Calculated properties

Formula & Space group & Functional & Formation enthalpy [eV atom⁻¹] \\
\hline
La3MnSb5 & P63/mcm & PET-OMat-S (machine-learned potential) & -0.8 \\
Zr6GaSi & P-6m2 & r²SCAN & -0.4 \\
MgBeZn2Te4 & P3m1 & AM05 & -0.4 \\
TaW2N3 & R32 & TM & -0.5 \\